Calculated properties

Task: estimate the DFT (r2SCAN) result for CaC2-type lutetium dicarbide.
Answer: energy of the highest-frequency phonon mode 210 meV

Task: estimate the DFT (r2SCAN) result for Co3Al3Si4 (Im-3m).
Answer: energy of the highest-frequency phonon mode 56 meV

Q: What does PBEsol on HSE06 bands with spin–orbit coupling give for positive charge carriers (holes) in hafnium triselenide (P21/m)?
A: The energy of the highest-frequency phonon mode is 38 meV.

Task: estimate the DFT-PBEsol result for Cu6Sn5 (C2/c).
Answer: energy of the highest-frequency phonon mode 29 meV

Task: estimate the DFT (r2SCAN) result for Ti3Mn2Pt (P4/mmm).
Answer: energy of the highest-frequency phonon mode 47 meV

Q: What does DFT (r2SCAN) give for YRh2Si2 (I4/mmm)?
A: The energy of the highest-frequency phonon mode is 61 meV.

Q: What does DFT (r2SCAN) give for Y3Pd20P6 (Fm-3m)?
A: The energy of the highest-frequency phonon mode is 45 meV.

Task: estimate the PBEsol with spin–orbit coupling result for HfRh3Zn2 (P-3m1).
Answer: energy of the highest-frequency phonon mode 29 meV